Simulation summary

- NbNi4 [I4/m]: r²SCAN formation energy per atom -0.17 eV per atom
- SrTaO₃ [Imma]: LDA formation energy per atom -3.51 eV per atom
- BaAu₅ [P6/mmm]: RPA@r2SCAN formation energy per atom -0.43 eV per atom
- Ca₂PtCu₃ [R-3m]: GGA-PBEsol formation energy per atom -0.38 eV per atom
- In₅GaP₂Sb₄ [Cm]: r²SCAN formation energy per atom -0.25 eV per atom
- IrSnTe [P2₁/c]: SevenNet-0+D3(BJ) (machine-learned potential) formation energy per atom -0.42 eV per atom
- ordered Ba₀.₅Sr₀.₅Te [R3m]: r²SCAN formation energy per atom -2.01 eV per atom
- ordered In₀.₅Ga₀.₅Ni [P4/mmm]: vdW-DF2 formation energy per atom -0.05 eV per atom